formula & symmetry & functional & D(E_F) [per eV per atom] \\
\hline
orthorhombic Nb₁₂PdAl₃ & #47 & r2SCAN & 1.21 \\